Calculated properties

Crystal, Space group, Method, Frequency of the lowest Γ-point optical mode (negative values denote imaginary frequencies) [cm-1]
intermetallic FeCoNi6, "P4/mmm, no. 123", MACE-MPA-0 (machine-learned potential), 148.2
C1 Ge7, "Pmn21, no. 31", LDA, 47.08